At the r2SCAN+U level, Fe₂BaF₈ in #5 shows an electron DOS effective mass of 49 m_e, an effective density of states in the conduction band at 300 K of 8.7e+21 cm^-3, a gap to the next-higher conduction band in the same spin channel of 0.01 eV, an effective hole mass of 13 m_e, a hole DOS mass mdh of 15 m_e and a valence band effective density of states Nv at 300 K of 1.5e+21 cm^-3.

At the r2SCAN level, NbYON₂ in #1 shows a Nb–N nearest-neighbor distance of 1.91 angstrom, a Nb–O nearest-neighbor distance of 2.09 angstrom, an Y–O nearest-neighbor distance of 2.20 angstrom and an Y–N nearest-neighbor distance of 2.28 angstrom.

According to r2SCAN, Lu₁₃Gd₃O₂₄ in #5 has a me* of 0.51 m_e.

At the r2SCAN level, Ga₃In₄Zn in #12 shows an absorption cross section per unit volume of a small sphere in water from 400 to 700 nm of 3.8 μm²/μm³ and an absorption cross section per unit volume of a small sphere in water from 700 to 1350 nm of 1.3 μm²/μm³.